DFT results

calcium defect in Al₁₄Ga₂₂N₃₆; VASP (PBE+U); defect level above the VBM: 0.9355 eV; log10 of the hole-capture rate coefficient: -6.39 cm³/s; luminescence photon energy: 2.63 eV; radiative electron capture coefficient: 0.178 10⁻¹³ cm³/s
Cs₂YbI₂Cl₂(116) surface (#139); r²SCAN+rVV10 (remark: may be polar); surface energy per unit area: 0.39 J/m2
CuScTe2 (I-42d); r²SCAN+D4; formation energy: -0.73 eV per atom
CaDy₂ThS₆ (#11); HSE06 (remark: 4f levels left out); theoretical band gap E_g: 1.57 eV
Rh₄Ge₅ (#116); r2SCAN; formation energy: -0.49 eV per atom
ScOI (#12); r²SCAN+D4; formation energy: -2.84 eV per atom
LaOs₂Si₂(001) surface (#139); r2SCAN; vacuum work function: 2.04 eV
Ag(111)-supported Ag₃Pd with an applied strain of −1% at 30 °C; RPBE harmonic vibrations; frequency of the M–CO stretching mode for atop-bound CO: 402 1/cm